Computed values

formula  space group  system  functional  remark  result  measured
barium palladium silicide (BaPdSi)  P2₁3  -  MACE-MPA-0 (machine-learned potential)  -  average volume per atom 25.7 Å3/atom  -
TaOCl₂Br  C2/m  Se_Cl (2-fold site), on 1 of 12 sublattice sites  rVV10  -  substitution energy 2.54 eV  -
thallium iron sulfide (Tl₂Fe₃S₄)  C2/m  V_Tl⁰, 36 atoms/cell  DFT (PBEsol)  doubtful  DOS within ~0.4 eV of EF 0.704 states/eV per atom; spin polarisation in the vicinity of the Fermi level 0.10 %; total magnetization of the cell 0.750 μB; max. atomic spin moment ms 0.616 μB  -
SbSe₂  P3̄m1  -  HSE06+D3(BJ)  -  calculated bandgap energy 0.00 eV  -
potassium chromium oxide (K₃CrO₈)  I4̄2m  -  DFT (PBEsol)  -  max. atomic spin moment ms 0.984 μB  -
In₅N₂P₃  Cm  (010) slab, film thickness 7.8 Å  DFT (PBEsol)  -  IP 5.29 eV  -
ordered Na₀.₅Li₀.₅SnBr₃  R3  Na_Sn⁰ (site 1 of 2), 30-atom cell, μi = μi(pure element)  SevenNet-0+D3(BJ) (machine-learned potential)  -  formation enthalpy -1.59 eV  -
chalcopyrite AlCuSe₂  I4̄2d  Pd_Cu, on 1 of 16 sublattice sites  r²SCAN+rVV10  doubtful  calculated maximum gap around the Fermi energy 1.030 eV  undoped AlCuSe2 (chalcopyrite, I-42d): band gap 2.71 eV